| crystal | space group | system | functional | result |
|---|---|---|---|---|
| Na2BaBiH | No. 123 | - | r2SCAN+rVV10 | volume per atom 27.2 A^3/atom |
| Ti2V4Fe3C3 | C2/c | - | r²SCAN | titanium electric field gradient (V_zz) 2.23 ×10²¹ V/m²; EFG asymmetry parameter η at the Ti site 0.42; size of the Ti NMR quadrupolar coupling C_Q 13.3 MHz; max. NQR freq. (Ti) 2.80 MHz |
| K5Pu3O12 | No. 189 | - | r2SCAN+U | formation enthalpy -2.42 eV atom⁻¹ |
| SrPtF6 | No. 163 | - | r²SCAN | slope of E_g versus pressure -21.8 meV/GPa; computed band-gap deformation potential dE_g/d ln V 0.39 eV; computed hydrostatic deformation potential of the lowest direct gap (dE/d ln V) 0.39 eV; bulk modulus of elasticity 17.7 GPa |
| La2MnPt9 | No. 123 | - | r²SCAN | 5d orbital population per Pt atom (occupied states) 9.0; normalized first moment of the occupied Pt 5d projected density of states about E_F -2.96 eV |
| LiTlZrBr6 | P-31c | - | r2SCAN+rVV10 | Bader partial charge averaged over Li sites 0.91 e; Bader partial charge averaged over Tl sites 0.73 e; Bader partial charge averaged over Zr sites 2.28 e; Bader partial charge averaged over Br sites -0.65 e |
| (NH3OH)2SiF6·2H2O | No. 15 | - | HSE06 | computed electronic band gap 8.56 eV |
| RbKCdPb | Ama2 | - | r²SCAN | rubidium electric field gradient (V_zz) -2.29 ×10²¹ V/m²; EFG asymmetry parameter η at the Rb site 0.58; size of the Rb NMR quadrupolar coupling C_Q 7.39 MHz; max. NQR freq. (Rb) 3.89 MHz; potassium electric field gradient (V_zz) -0.93 ×10²¹ V/m²; EFG asymmetry parameter η at the K site 0.51 |
| SrCaAgAu | No. 216 | - | r²SCAN | Sr 4d projected DOS at the Fermi level (states/eV per Sr atom) 1.03; Ca 3d projected DOS at the Fermi level (states/eV per Ca atom) 0.66; Ag 4d projected DOS at the Fermi level (states/eV per Ag atom) 0.032; Au 5d projected DOS at the Fermi level (states/eV per Au atom) 0.048 |
| La7Ir2Sn2 | No. 44 | - | r²SCAN | bare plasma frequency ω_pl 1.40 eV; root-mean-square Fermi velocity 1.54 ×10⁵ m/s; ρ_0λ product 43.6 ×10⁻¹⁶ Ω m²; ω_p,min 1.12 eV; maximum plasma frequency 1.72 eV; resistivity–mean free path product along the best axis 31.0 ×10⁻¹⁶ Ω m² |
| Y3Ag2Ge4 | No. 12 | - | r²SCAN | bare plasma frequency ω_pl 3.30 eV; root-mean-square Fermi velocity 5.20 ×10⁵ m/s; ρ_0λ product 26.8 ×10⁻¹⁶ Ω m²; ω_p,min 2.18 eV; maximum plasma frequency 4.00 eV; resistivity–mean free path product along the best axis 21.6 ×10⁻¹⁶ Ω m² |
| Ta4CSe5 | No. 12 | - | r²SCAN | bare plasma frequency ω_pl 2.60 eV; root-mean-square Fermi velocity 4.96 ×10⁵ m/s; ρ_0λ product 38.8 ×10⁻¹⁶ Ω m²; ω_p,min 1.15 eV; maximum plasma frequency 4.08 eV; resistivity–mean free path product along the best axis 17.5 ×10⁻¹⁶ Ω m² |
| Zr4VRu5 | P4/mmm | - | r²SCAN | vanadium electric field gradient (V_zz) -4.85 ×10²¹ V/m²; EFG asymmetry parameter η at the V site 0.09; size of the V NMR quadrupolar coupling C_Q 6.10 MHz; max. NQR freq. (V) 1.31 MHz |
| KBi(SO4)2 | No. 155 | - | r²SCAN | computed smallest same-k valence-to-conduction gap with SOC 3.71 eV |
| ZrAu3 | No. 59 | - | r²SCAN | L* value 76; a* -2; b* coordinate in CIELAB colour space 9; chroma (C*_ab) 9 |
| LiUTiS4 | No. 74 | - | r²SCAN | first-neighbor distance r(Li–S) 2.43 angstrom; first-neighbor distance r(Ti–S) 2.50 angstrom; first-neighbor distance r(U–S) 2.69 angstrom |
| FeNi2Pt8 | C2/m | - | r²SCAN | density of states at the Fermi level with spin-orbit coupling 0.89 per eV per atom; E_coh with spin-orbit coupling 5.13 eV atom⁻¹ |
| C8H8CuF6N4Sb | No. 2 | 121Sb Mössbauer spectrum | r2SCAN+rVV10 | δ(Sb) relative to InSb 9.86 mm/s; quadrupolar coupling constant at the Sb nucleus -0.42 mm/s; antimony electric field gradient (V_zz) 0.97 ×10²¹ V/m²; EFG asymmetry parameter η at the Sb site 0.39 |
| NiAlIO6 | No. 102 | - | r²SCAN | formation enthalpy -1.35 eV atom⁻¹ |
| Sr2NiRh2 | No. 64 | - | r²SCAN | 3d orbital population per Ni atom (occupied states) 8.8; normalized first moment of the occupied Ni 3d projected density of states about E_F -1.79 eV; 4d orbital population per Rh atom (occupied states) 8.7; normalized first moment of the occupied Rh 4d projected density of states about E_F -2.08 eV |
| Mg2Ag5Al5 | Pmmm | - | r²SCAN | 4d orbital population per Ag atom (occupied states) 9.8; normalized first moment of the occupied Ag 4d projected density of states about E_F -5.95 eV; 3p orbital population per Al atom (occupied states) 2.8; normalized first moment of the occupied Al 3p projected density of states about E_F -3.68 eV |
| YNiIr2B | No. 123 | - | r²SCAN | volume per atom 14.2 A^3/atom |
| RuPd2Al3 | No. 123 | - | r²SCAN | ruthenium electric field gradient (V_zz) 2.95 ×10²¹ V/m²; EFG asymmetry parameter η at the Ru site 0.00; size of the Ru NMR quadrupolar coupling C_Q 32.8 MHz; max. NQR freq. (Ru) 9.83 MHz; palladium electric field gradient (V_zz) -3.05 ×10²¹ V/m²; EFG asymmetry parameter η at the Pd site 0.00 |
| Ca2Bi2O2S3 | No. 12 | - | r²SCAN | bulk modulus of elasticity 41.6 GPa |
| copper(I) antimonide (Cu3Sb) | No. 194 | - | r²SCAN | nearest-neighbour Cu–Cu distance 2.56 angstrom; first-neighbor distance r(Cu–Sb) 2.76 angstrom |
| V2Fe5SiB2 | No. 127 | - | r²SCAN | boron electric field gradient (V_zz) -0.11 ×10²¹ V/m²; EFG asymmetry parameter η at the B site 0.95; size of the B NMR quadrupolar coupling C_Q 0.111 MHz; max. NQR freq. (B) 0.064 MHz |
| AlB2-type CaGa2 | - | - | r²SCAN | mean atoms-in-molecules (AIM) basin volume for Ca 15.1 Å3; mean atoms-in-molecules (AIM) basin volume for Ga 26.7 Å3 |
| manganese distannide (MnSn2) | No. 140 | - | r²SCAN | L* value 85; a* 0.00; b* coordinate in CIELAB colour space 5; chroma (C*_ab) 5 |
| BaPd3Cu2 | No. 191 | - | r²SCAN | size of the Pd NMR quadrupolar coupling C_Q 171 MHz; max. NQR freq. (Pd) 50.1 MHz; copper electric field gradient (V_zz) -5.50 ×10²¹ V/m²; EFG asymmetry parameter η at the Cu site 0.00; size of the Cu NMR quadrupolar coupling C_Q 29.2 MHz; max. NQR freq. (Cu) 14.6 MHz |
| YPt2GeSi | No. 129 | - | r²SCAN | hyperbolic window width 0.00 eV; ⟨ε_2^inter⟩ (800–2500 nm) 23 |
| Te3SeO8 | No. 2 | - | r2SCAN+rVV10 | Bader partial charge averaged over Te sites 2.50 e; Bader partial charge averaged over Se sites 2.07 e; Bader partial charge averaged over O sites -1.20 e |
| Ce2H2ICl3 | No. 156 | - | r2SCAN+rVV10 | convex hull distance ΔE_hull 4 meV/atom; cohesive energy of the solid 4.25 eV atom⁻¹; density 4.53 g cm⁻³; E_form (SOC) -1.903 eV atom⁻¹ |